* MnFe3 (P4/mmm): rSCAN magnetization M 1.91 μ_B/atom
* VNbTi2O8 (No. 71), -0.8% biaxial strain in the (010) plane: PBE+rVV10L magnetization M 0.17 μ_B/atom
* MnFePd (Cm), on the lattice of MnFeNi: DFT (PBE) magnetization M 0.00 μ_B/atom
* FeKAs3O9 (No. 146): PBE+U magnetization M 0.29 μ_B/atom
* PtFe2Mn (No. 25), +3% biaxial strain in the (100) plane: DFT (PBE) magnetization M 2.35 μ_B/atom
* beta-titanium(III) bromide, +1.2% biaxial strain in the (0001) plane: DFT-LDA magnetization M 0.04 μ_B/atom
* CoNiSi2 (P4/mmm), on the lattice of CoPdSi2: DFT (PBE) magnetization M 0.11 μ_B/atom
* CoFeSi (No. 164), +1.2% biaxial strain in the (0001) plane: DFT (PBE) magnetization M 0.97 μ_B/atom
* Fe11AgO17 (No. 8): PBE+U magnetization M 0.17 μ_B/atom
* Pd2Co2Fe3 (No. 160), -1.2% uniaxial strain along [0001]: DFT-LDA magnetization M 1.55 μ_B/atom
* ZnMn (No. 221): DFT-LDA magnetization M 1.32 μ_B/atom
* PtPdNi2 (Cm), spins ferromagnetic: DFT (PBEsol) magnetization M 0.55 μ_B/atom
* barium nickel tetrafluoride (BaNiF4) (No. 36), -0.75% uniaxial strain along [100]: vdW-DF magnetization M 0.33 μ_B/atom
* stannite-type CoCu2SiS4, +0.8% biaxial strain in the (001) plane: DFT (PBEsol) magnetization M 0.00 μ_B/atom
* VO2 (Pnma): r2SCAN meta-GGA magnetization M 0.33 μ_B/atom
* V3S4Se2 (P-3m1), +1% uniaxial strain along [11-20]: PBE+D3(BJ) (remark: doubtful) magnetization M 0.15 μ_B/atom